We ran DFT (PBE) on a neutral Si antisite on the C site (site 1 of 3) in Si5C3Ge2 (space group P3m1, #156) (30-atom simulation cell) and found that its mean outward shift of the defect site's first shell of neighbours is 0.304 Å and its largest shift of a host atom is 0.342 Å.
We ran DFT (PBEsol) on a neutral As vacancy in Ga6P5As (space group P3m1, #156) (48-atom simulation cell) and found that its mean outward shift of the defect site's first shell of neighbours is -0.219 Å and its largest shift of a host atom is 0.242 Å.
We ran DFT (PBE) on a neutral Zr vacancy (8-fold site) in Zr3GeO8 (space group I-42m, #121) (24-atom simulation cell) and found that its mean outward shift of the defect site's first shell of neighbours is 0.180 Å and its largest shift of a host atom is 0.283 Å.
When a neutral Hf antisite on the Nb site in hafnium titanium niobium nitride Hf2Ti2NbN5 (space group R3m, #160) (40-atom simulation cell) is calculated with r2SCAN meta-GGA, the mean outward shift of the defect site's first shell of neighbours is -0.018 Å and the largest shift of a host atom is 0.126 Å.
When a neutral Si vacancy (next to 4 Hf and 4 Si) in C49 HfSi2 (space group Cmcm) (30-atom cell) is calculated with r2SCAN meta-GGA, the mean outward shift of the defect site's first shell of neighbours is 0.004 Å and the largest shift of a host atom is 0.073 Å.
We ran DFT (PBEsol) on a neutral Cl vacancy in cesium silver antimony chloride double perovskite (space group Fm-3m, #225) (30-atom simulation cell) and found that its mean outward shift of the defect site's first shell of neighbours is -0.043 Å and its largest shift of a host atom is 0.338 Å.
We ran DFT (PBEsol) on a neutral Nb vacancy (next to 1 C and 5 N) in Nb5CN4 (space group I4/m, #87) (30-atom simulation cell) and found that its mean outward shift of the defect site's first shell of neighbours is -0.012 Å and its largest shift of a host atom is 0.158 Å.
We ran DFT (PBE) on a neutral Si-on-C antisite (site 3 of 4) in Ge5Si3C4 (space group Pm) (24-atom cell) and found that its mean outward shift of the defect site's first shell of neighbours is 0.239 Å and its largest shift of a host atom is 0.343 Å.